First-principles data

r²SCAN+rVV10 gives the reaction Ga(C2H5)3(g) → Ga(C2H5)2* + C2H5* (dissociative adsorption) at two neighbouring rebonded atoms at a step's foot (bare Si and bare Si) on otherwise H-saturated Si(001)(2×1) containing rebonded SB steps (lateral cell area of 4.73 nm²) (remark: not checked against measurements) a pre-reaction adsorption energy, negative when bound of -1.04 eV and an E_rxn (product vs. separated reactants) of -3.30 eV.

ωB97M-V//r²SCAN+rVV10 gives the reaction O-H* + RuCpEt(CO)2 → O-Ru(C5H5)(CO)2* + C2H6 (first ligand exchange) on α-cristobalite SiO2(101) with 4.9 single silanols per nm² (1.63 nm² cell) (remark: not checked against measurements) a pre-reaction adsorption energy, negative when bound of -0.74 eV, an overall reaction energy, from separated reactants to separated products of -0.82 eV, an energy of the separated products relative to the separated reactants, at the best site found of -0.88 eV, an energy of reaction from isolated reactants to adsorbed products, before any product desorbs of -1.06 eV and a desorption energy of the gas-phase product of 0.24 eV.

rev-vdW-DF2//r²SCAN+rVV10 predicts that the etch step (*Ge)(*Si)(*SiCl)GeCl + Cl2(g) → (*Si)(*SiCl)GeCl2 + *GeCl (Cl2 breaking the Ge-Ge back bond) on Cl/Si0.5Ge0.5(100)-(2×1) at a coverage of one Cl on each dimer atom (at the Ge that starts bonded to Cl at 2.16, Si at 2.40, Si at 2.47 and Ge at 2.44 Å, whose 2.44 Å bond breaks, 1.22 nm² cell) (remark: not checked against measurements; one random arrangement of the alloy) has an initial-state adsorption energy E_ad (negative for binding) of -0.19 eV and an energy of reaction (infinitely separated reactants to product) of -1.34 eV.

r²SCAN+rVV10 gives the reaction O-H* + AlMe2Cl → O-AlMeCl* + CH4 (first ligand exchange) on hydroxylated monoclinic HfO2(-111), with 2.3 terminal OH and 2.3 bridging OH per nm² (1.31 nm² cell) (remark: not checked against measurements) a reactant E_ad (negative for exothermic adsorption) of -2.66 eV, an energy of the separated products relative to the separated reactants of -3.52 eV, an E(separated products) − E(separated reactants) at the best site found of -3.73 eV, an E(adsorbed products before desorption) − E(separated reactants) of -3.65 eV and an E_des of the gas-phase product of 0.12 eV.